Calculated properties

When CdZnSn2Sb4 (I-4) (-3% strain along the [100] axis, no transverse cell relaxation) is calculated with PBE, the strain energy per atom is 5.728 meV atom⁻¹ and the uniaxial stress σ (positive in tension) is -1.742 GPa.

We ran PBE+D3(BJ) on TiZrSe3Te (P2_1/m) and found that its mass density is 5.904 g/cm³, its mean nearest-neighbour (NN) spacing is 2.625 Å, its lattice parameter a is 8.780 Å, its unit cell dimension b is 3.635 Å, its lattice parameter c is 8.883 Å and its conventional unit cell angle β is 92.29 deg.

We ran PBEsol on SnNiPF (P4/mmm) and found that its magnetic moment per atom is 0.2 Bohr magnetons per atom.

We ran r2SCAN on ThNi2Ge2 (I4/mmm) and found that its lowest ω_opt(Γ) (< 0 if imaginary) is 42.11 cm^-1.

When a two-dimensional (2D) nanosheet of GdYBr6 (under an in-plane biaxial strain of +0.5%) is calculated with PBE, the maximum spin magnetic moment on a single atom is 6.767 μB, the strain energy per atom is 0.117 meV atom⁻¹ and the avg. in-plane σ2D (tension > 0) is 0.099 N/m.

When Ge5SnN8 (R-3m) is calculated with SevenNet-l3i5+D3(BJ) (machine-learned potential), the mean atomic volume is 11 Å³/atom.

We ran Stillinger-Weber (force field) on Zn2SSe (P3m1) and found that its mean atomic volume is 21 Å³/atom.

When Pb6SnS7 (R-3) (-3% axial strain in the [11-20] direction) is calculated with PBE, the mean atomic volume is 27 Å³/atom.